{"formula": "NbGe₂(0001) slab", "sg": "No. 180", "case": "thickness t = 6.8 Å", "xc": "PBE+rVV10L", "WF [eV]": 4.30}
{"formula": "TiNb₂AlC₂", "sg": "No. 156", "xc": "DFT (PBEsol)", "electronic DOS in a window of about ±0.4 eV centered on the Fermi energy [states/eV per atom]": 0.339}
{"formula": "ordered Ge₂.₅Si₀.₅C(11-20) slab", "sg": "No. 156", "case": "thickness t = 9.0 Å", "xc": "DFT (PBEsol)", "electron affinity χ [eV]": 4.44}
{"formula": "Na3Y3Se5S", "sg": "Cm", "xc": "DFT (PBEsol)", "low-frequency dielectric constant": 14.0}
{"formula": "ordered In₁.₅Al₀.₅O₃", "sg": "No. 146", "xc": "MACE-MPA-0 (machine-learned potential)", "mean atomic volume [Å³ per atom]": 11.9}
{"formula": "ordered Ba₀.₅Ca₀.₅Si₂(110) slab", "sg": "No. 20", "case": "thickness t = 13.0 Å", "xc": "DFT (PBEsol)", "γ_surf [J/m^2]": 0.76}
{"formula": "In2PAs", "sg": "R3m", "case": "neutral As vacancy, under +3% of biaxial strain in the (0001) plane ({111} on the underlying cubic axes), 28-atom cell", "xc": "revTPSS", "calculated maximum bandgap in the neighbourhood of the Fermi energy [eV]": 0.457, "calculated occupied-unoccupied gap [eV]": 0.000}
{"formula": "SiGe₅", "sg": "No. 4", "xc": "RPBE", "heat of formation [eV/atom]": 0.18}